Si(111), with one H on each top Si atom, etch step (*Si)SiHCl2 → *SiH + SiCl2(g) (SiCl2 leaving), 1.15 nm² cell | r²SCAN+rVV10 | Si-H distance at the transition state (a bond that the reaction forms): 1.84 Å | silicon–hydrogen separation in the transition state for the bond that breaks: 1.65 Å | scissile Si–Si bond length in the transition-state geometry: 2.36 Å | lower limit of the transition-state imaginary vibrational frequency: 334 cm^-1